DFT results

Q: What does vdW-DF-cx give for Ta3GaC2 [P63/mmc] (remark: doubtful: it includes the strain energy of another functional's geometry)?
A: The ΔEf is -0.67 eV atom⁻¹.